{"compound": "BaCdN2C2S2Cl2", "space_group": "#6", "method": "SevenNet-l3i5 (machine-learned potential)", "lowest optical phonon at the zone centre (negative if imaginary) [cm⁻¹]": 15.32}
{"compound": "GaAl2Sb2As", "space_group": "P3m1", "method": "PBEsol", "lowest optical phonon at the zone centre (negative if imaginary) [cm⁻¹]": 43.94}
{"compound": "Al4Ga3P5As2", "space_group": "#160", "method": "PET-OMAD-S (machine-learned potential)", "lowest optical phonon at the zone centre (negative if imaginary) [cm⁻¹]": 41.65}
{"compound": "lanthanum oxytelluride", "space_group": "#139", "method": "SevenNet-l3i5+D3(BJ) (machine-learned potential)", "lowest optical phonon at the zone centre (negative if imaginary) [cm⁻¹]": 75.97}
{"compound": "GaAlAsSb", "space_group": "#160", "system": "-1% biaxial strain in the (0001) plane", "method": "PET-MAD-S 1.6+D3(BJ) (machine-learned potential)", "lowest optical phonon at the zone centre (negative if imaginary) [cm⁻¹]": 57.94}
{"compound": "InSbSe3", "system": "sheet", "method": "SevenNet-l3i5 (machine-learned potential)", "lowest optical phonon at the zone centre (negative if imaginary) [cm⁻¹]": 11.94}
{"compound": "copper scandium oxide", "space_group": "#166", "system": "on the lattice of CuInO2", "method": "PET-OMat-S (machine-learned potential)", "lowest optical phonon at the zone centre (negative if imaginary) [cm⁻¹]": 126.8}
{"compound": "TiSe2O6", "space_group": "P21/c", "system": "-3% biaxial strain in the (100) plane", "method": "SevenNet-0 (machine-learned potential)", "lowest optical phonon at the zone centre (negative if imaginary) [cm⁻¹]": 38.21}
{"compound": "MoW3S8", "space_group": "R3m", "system": "-2.25% biaxial strain in the (0001) plane", "method": "PBE+D3(BJ)", "lowest optical phonon at the zone centre (negative if imaginary) [cm⁻¹]": 137.9, "mean electronic relative permittivity": 11.84, "long-wavelength refractive index (mean over directions)": 3.442}
{"compound": "cadmium chloride", "space_group": "#166", "system": "+2% biaxial strain in the (0001) plane, other dimensions held", "method": "PBE+D3(BJ)", "lowest optical phonon at the zone centre (negative if imaginary) [cm⁻¹]": 122.2, "mean electronic relative permittivity": 3.400, "long-wavelength refractive index (mean over directions)": 1.844, "birefringence (extraordinary less ordinary index)": -0.188, "measured": "unstrained CdCl2 (R-3m): refractive index 1.85 (at 589 nm, middle principal value)"}
{"compound": "Li4SrS2Br2", "space_group": "#123", "method": "SevenNet-0+D3(BJ) (machine-learned potential)", "lowest optical phonon at the zone centre (negative if imaginary) [cm⁻¹]": 28.69}
{"compound": "full-Heusler VFe2Al", "method": "PBE", "lowest optical phonon at the zone centre (negative if imaginary) [cm⁻¹]": 232.3}
{"compound": "InGa3Se3S", "space_group": "#156", "method": "PET-OMat-S+D3(BJ) (machine-learned potential)", "lowest optical phonon at the zone centre (negative if imaginary) [cm⁻¹]": 19.68}
{"compound": "SrCa2Zr2Nb2O12", "space_group": "#166", "method": "SevenNet-0+D3(BJ) (machine-learned potential)", "lowest optical phonon at the zone centre (negative if imaginary) [cm⁻¹]": -198.8}
{"compound": "CuSbPCl", "space_group": "#156", "method": "PBE+D3(BJ)", "lowest optical phonon at the zone centre (negative if imaginary) [cm⁻¹]": 40.21}
{"compound": "wurtzite InSb", "space_group": "P63mc", "system": "-0.8% biaxial strain in the (0001) plane", "method": "MACE-MPA-0+D3(BJ) (machine-learned potential)", "lowest optical phonon at the zone centre (negative if imaginary) [cm⁻¹]": 31.40}
{"compound": "cubic perovskite PbSnO3", "space_group": "Pm-3m", "system": "at 9 GPa", "method": "PBEsol", "lowest optical phonon at the zone centre (negative if imaginary) [cm⁻¹]": -106.8}
{"compound": "MgZnO2", "space_group": "#115", "system": "+1.8% shear strain between [100] and [001]", "method": "LDA", "lowest optical phonon at the zone centre (negative if imaginary) [cm⁻¹]": 185.3, "mean electronic relative permittivity": 3.709, "long-wavelength refractive index (mean over directions)": 1.926}
{"compound": "B3NP2", "space_group": "#156", "method": "GFN1-xTB (tight binding)", "lowest optical phonon at the zone centre (negative if imaginary) [cm⁻¹]": 124.7}
{"compound": "NbSSe", "system": "sheet", "method": "PBEsol", "lowest optical phonon at the zone centre (negative if imaginary) [cm⁻¹]": 160.1}
{"compound": "LiScBi2O7", "space_group": "#5", "method": "SevenNet-0 (machine-learned potential)", "lowest optical phonon at the zone centre (negative if imaginary) [cm⁻¹]": 46.36}
{"compound": "CuSnO2", "system": "sheet, +0.75% biaxial strain in its plane", "method": "PET-OMAD-S (machine-learned potential)", "lowest optical phonon at the zone centre (negative if imaginary) [cm⁻¹]": 153.6}
{"compound": "Sr6CN2S", "space_group": "P4/mmm", "method": "r2SCAN", "lowest optical phonon at the zone centre (negative if imaginary) [cm⁻¹]": -160.9}
{"compound": "ZrGeSi4N8", "space_group": "#6", "method": "PBEsol", "lowest optical phonon at the zone centre (negative if imaginary) [cm⁻¹]": 65.58, "mean electronic relative permittivity": 5.152, "long-wavelength refractive index (mean over directions)": 2.270}